Calculated properties

When WCu4 in I4/m is calculated with r2SCAN+rVV10, the computed band gap is 0.0 eV.
When tetragonal In2Ge2O7 (indium germanate) in No. 96 (at the lattice parameters of Y2Ge2O7) is calculated with DSH, the computed band gap is 4.3 eV. In experiments on unstrained In2Ge2O7 (C2/m), the band gap is 4.43 eV.
We ran PET-OMat-S (machine-learned potential) on rhombohedral MgCd2ZnTe4 in No. 160 (R3m configuration, 10% heteroatomic pairs) and found that its energy relative to the R3m order with 40% unlike pairs is 1.059 meV/atom.
When monoclinic ScMnTiSi2 in No. 12 is calculated with PET-OMat-S (machine-learned potential), the bulk modulus is 121 GPa.
When rhombohedral Ti3O in No. 155 is calculated with r²SCAN, the density of states within about 0.4 eV of the Fermi level is 0.679 states/eV per atom.
We ran GGA-PBEsol on orthorhombic W3Mo4 in No. 42 (-0.8% [001] uniaxial strain) and found that its density of states within about 0.2 eV of the Fermi level is 0.574 states/eV per atom, its energy relative to the unstrained cell is 1.109 meV/atom and its uniaxial stress, positive in tension is -2.738 GPa.
When Rb2Cu2STe in Amm2 (-3% uniaxial strain along [010]) is calculated with GGA-PBEsol, the computed smallest direct gap is 1.323 eV.
When orthorhombic RhPd3 in No. 59 (at the lattice parameters of RhNi3) is calculated with GGA-PBEsol, the computed band gap is 0.0 eV.
We ran r²SCAN on orthorhombic NbMoIr2Co4 in No. 38 and found that its formation energy is -0.2 eV/atom.
When hexagonal Zr6SiSb2 in No. 189 is calculated with HSE, the lowest optical phonon at the zone centre (negative if imaginary) is 103.8 cm⁻¹.
We ran r²SCAN on monoclinic CsUO3Br in No. 11 (+3% [010] uniaxial strain) and found that its longest distance from Br to its first shell of neighbours is 3.163 Å and its mean transverse strain is -0.772 %.
When LaAu in Pnma is calculated with GGA-PBEsol, the formation energy is -0.8 eV/atom.
When tetragonal FeRh4AgGa2 in No. 123 is calculated with GGA-PBEsol, the density of states within about 0.2 eV of the Fermi level is 0.503 states/eV per atom, the spin polarisation near the Fermi level is -9.20 %, the largest spin moment on one atom is 3.147 μB, the magnetocrystalline anisotropy (positive for an easy axis) is -0.073 meV/atom, the magnetocrystalline anisotropy per volume (positive for an easy axis) is -0.850 MJ/m³ and the orbital moment of the most magnetic element is 0.065 μB.
When tetragonal Pb2HfSnO6 in No. 123 is calculated with GW (G0W0@HSE06), the onset of strong absorption (10 per μm) is 4.588 eV, the reflectance at 589 nm is 16.35 %, the refractive index at 589 nm is 2.358, the extinction coefficient at 589 nm is 0.000, the refractive index at 193 nm is 2.319 and the extinction coefficient at 193 nm is 1.379.
When monoclinic TiMo3Se6Te2 in No. 8 is calculated with rev-vdW-DF2, the computed band gap is 0.0 eV.
We ran r2SCAN+D3(BJ) on orthorhombic Ti8SnGeN4O2 in No. 44 (-3.6% biaxial strain parallel to (001), zero out-of-plane strain) and found that its density of states within about 0.4 eV of the Fermi level is 0.463 states/eV per atom.
We ran SevenNet-0 (machine-learned potential) on tetragonal Zn5In2Se8 in No. 119 and found that its volume is 26 Å³/atom.
We ran r2SCAN+SOC on FeAl in Pm-3m and found that its magnetic moment is 0.4 μB/atom.
We ran PET-OMat-S (machine-learned potential) on Ti2NbSb in P4/mmm and found that its volume is 18 Å³/atom.
When hexagonal Hf2ZrMo3N6 in No. 189 is calculated with r²SCAN, the volume is 11 Å³/atom.
We ran r2SCAN+rVV10 on monoclinic NbSn2S6 in No. 12 (under uniaxial strain of +3% in the [001] direction, other dimensions fixed) and found that its density of states within about 0.2 eV of the Fermi level is 0.197 states/eV per atom.
When CO2 in P6222 is calculated with HSE, the electron effective mass is 1.13 m_e.
We ran rev-vdW-DF2 on Mo3WTe8 in Imm2 and found that its shear modulus (Hill average) is 27.61 GPa, its Young's modulus (Hill average) is 67.03 GPa and its Poisson's ratio (Hill average) is 0.214.
When cubic Rh7Cd in No. 225 is calculated with PET-OMat-S (machine-learned potential), the formation energy is 0.1 eV/atom.